[G₀W₀@r²SCAN (with r²SCAN's spin-orbit coupling added)] β-B₂HfO₅: theoretical least direct gap by G0W0 with spin-orbit coupling = 7.29 eV, theoretical excess of the least direct gap over the band gap by G0W0 with spin-orbit coupling = 0.12 eV
[G₀W₀@r²SCAN (with r²SCAN's spin-orbit coupling added)] brizziite (sodium antimonate): theoretical least direct gap by G0W0 with spin-orbit coupling = 5.83 eV, theoretical excess of the least direct gap over the band gap by G0W0 with spin-orbit coupling = 0.17 eV
[G₀W₀@r²SCAN (with r²SCAN's spin-orbit coupling added)] As₂F₆Hg₆S₂Si (P3m1): theoretical least direct gap by G0W0 with spin-orbit coupling = 3.13 eV, theoretical excess of the least direct gap over the band gap by G0W0 with spin-orbit coupling = 0.04 eV
[G₀W₀@r²SCAN (with r²SCAN's spin-orbit coupling added)] SbSe₂ (Cmc2₁): theoretical least direct gap by G0W0 with spin-orbit coupling = 1.28 eV, theoretical excess of the least direct gap over the band gap by G0W0 with spin-orbit coupling = 0.09 eV
[G₀W₀@r²SCAN (with r²SCAN's spin-orbit coupling added)] barium palladium sulfide BaPdS₂ (Cmcm): theoretical least direct gap by G0W0 with spin-orbit coupling = 1.07 eV, theoretical excess of the least direct gap over the band gap by G0W0 with spin-orbit coupling = 0.00 eV
[G₀W₀@r²SCAN (with r²SCAN's spin-orbit coupling added)] GaSiAs (Imm2): theoretical least direct gap by G0W0 with spin-orbit coupling = 1.43 eV, theoretical excess of the least direct gap over the band gap by G0W0 with spin-orbit coupling = 0.00 eV
[G₀W₀@r²SCAN (with r²SCAN's spin-orbit coupling added)] In2GaN3 (Cm): theoretical least direct gap by G0W0 with spin-orbit coupling = 1.22 eV, theoretical excess of the least direct gap over the band gap by G0W0 with spin-orbit coupling = 0.00 eV
[G₀W₀@r²SCAN (with r²SCAN's spin-orbit coupling added)] SrGeF6 (R-3): theoretical least direct gap by G0W0 with spin-orbit coupling = 11.63 eV, theoretical excess of the least direct gap over the band gap by G0W0 with spin-orbit coupling = 0.16 eV
[G₀W₀@r²SCAN (with r²SCAN's spin-orbit coupling added)] scandium indium sulfide ScInS₂ (R3̄m): theoretical least direct gap by G0W0 with spin-orbit coupling = 2.58 eV, theoretical excess of the least direct gap over the band gap by G0W0 with spin-orbit coupling = 1.43 eV
[G₀W₀@r²SCAN (with r²SCAN's spin-orbit coupling added)] lead pyroarsenate (C2/m): theoretical least direct gap by G0W0 with spin-orbit coupling = 4.29 eV, theoretical excess of the least direct gap over the band gap by G0W0 with spin-orbit coupling = 0.06 eV
[G₀W₀@r²SCAN (with r²SCAN's spin-orbit coupling added)] HO₄SeY₃ (R3̄m): theoretical least direct gap by G0W0 with spin-orbit coupling = 3.79 eV, theoretical excess of the least direct gap over the band gap by G0W0 with spin-orbit coupling = 0.00 eV
[G₀W₀@r²SCAN] Sc2CF2 (P-3m1): theoretical least direct gap by G0W0 with spin-orbit coupling = 2.56 eV, theoretical excess of the least direct gap over the band gap by G0W0 with spin-orbit coupling = 0.41 eV
[G₀W₀@r²SCAN (with r²SCAN's spin-orbit coupling added)] strontium palladium sulfide SrPdS₂ (I4₁/amd): theoretical least direct gap by G0W0 with spin-orbit coupling = 2.07 eV, theoretical excess of the least direct gap over the band gap by G0W0 with spin-orbit coupling = 0.23 eV
[G₀W₀@r²SCAN (with r²SCAN's spin-orbit coupling added)] Ge (P43212): theoretical least direct gap by G0W0 with spin-orbit coupling = 0.91 eV, theoretical excess of the least direct gap over the band gap by G0W0 with spin-orbit coupling = 0.00 eV
[G₀W₀@r²SCAN (with r²SCAN's spin-orbit coupling added)] calcium ruthenium chloride Ca₂RuCl₆ (C2/m): theoretical least direct gap by G0W0 with spin-orbit coupling = 3.91 eV, theoretical excess of the least direct gap over the band gap by G0W0 with spin-orbit coupling = 0.00 eV
[G₀W₀@r²SCAN (with r²SCAN's spin-orbit coupling added)] orthorhombic perovskite cadmium metastannate: theoretical least direct gap by G0W0 with spin-orbit coupling = 2.83 eV, theoretical excess of the least direct gap over the band gap by G0W0 with spin-orbit coupling = 0.00 eV
[G₀W₀@r²SCAN (with r²SCAN's spin-orbit coupling added)] ordered Cd₀.₅Zn₀.₅In₀.₅Al₀.₅AsS (P2₁): theoretical least direct gap by G0W0 with spin-orbit coupling = 2.16 eV, theoretical excess of the least direct gap over the band gap by G0W0 with spin-orbit coupling = 0.00 eV
[G₀W₀@r²SCAN (with r²SCAN's spin-orbit coupling added)] AlAs₂Ca₃LiS₂ (R3m): theoretical least direct gap by G0W0 with spin-orbit coupling = 1.84 eV, theoretical excess of the least direct gap over the band gap by G0W0 with spin-orbit coupling = 0.20 eV
[G₀W₀@r²SCAN] zinc blende beryllium sulphide (F4̄3m): theoretical least direct gap by G0W0 with spin-orbit coupling = 7.59 eV, theoretical excess of the least direct gap over the band gap by G0W0 with spin-orbit coupling = 2.70 eV
[G₀W₀@r²SCAN (with r²SCAN's spin-orbit coupling added)] Ca₃GeSSe₃ (R3m): theoretical least direct gap by G0W0 with spin-orbit coupling = 1.69 eV, theoretical excess of the least direct gap over the band gap by G0W0 with spin-orbit coupling = 0.00 eV
[G₀W₀@r²SCAN (with r²SCAN's spin-orbit coupling added)] Ba₅O₂Sb₂ (P4/mmm): theoretical least direct gap by G0W0 with spin-orbit coupling = 1.09 eV, theoretical excess of the least direct gap over the band gap by G0W0 with spin-orbit coupling = 0.00 eV
[G₀W₀@r²SCAN (with r²SCAN's spin-orbit coupling added)] KSr(NH)(NH2) (P21/m): theoretical least direct gap by G0W0 with spin-orbit coupling = 3.38 eV, theoretical excess of the least direct gap over the band gap by G0W0 with spin-orbit coupling = 0.02 eV
[G₀W₀@r²SCAN (with r²SCAN's spin-orbit coupling added)] cesium silver platinum selenide CsAgPt₃Se₄ (P6/mmm): theoretical least direct gap by G0W0 with spin-orbit coupling = 1.70 eV, theoretical excess of the least direct gap over the band gap by G0W0 with spin-orbit coupling = 0.38 eV
[G₀W₀@r²SCAN (with r²SCAN's spin-orbit coupling added)] RbAg2VSe3S (P1): theoretical least direct gap by G0W0 with spin-orbit coupling = 2.02 eV, theoretical excess of the least direct gap over the band gap by G0W0 with spin-orbit coupling = 0.25 eV